Mo-doped Σ3 (111)[1-10] coherent twin grain boundary of fcc Rh, sitting substitutionally on Rh positions, solute excess counted as 3.2 solute atoms per nm²
functional: PBEsol + Landauer transport
remark: the same calculation in r2SCAN missed its lab check on pure metals' clean boundaries; may not be converged
excess specific resistance relative to the clean boundary: 0.132 fΩ m²
RA: 0.210 fΩ m²
⟨R⟩, average electron reflection probability: 31.6 %
specific Landauer conductance (per unit area): 1.504 ×10¹⁵ S/m²

silver at the (110) twist boundary (Σ3) of bcc molybdenum, sitting substitutionally on Mo positions, solute excess counted as 2.37 solute atoms per nm²
functional: PBEsol + Landauer transport
remark: the same calculation in r2SCAN missed its lab check on pure metals' clean boundaries; may not be converged
excess specific resistance relative to the clean boundary: 0.137 fΩ m²
RA: 0.878 fΩ m²
⟨R⟩, average electron reflection probability: 51.2 %
specific Landauer conductance (per unit area): 0.5835 ×10¹⁵ S/m²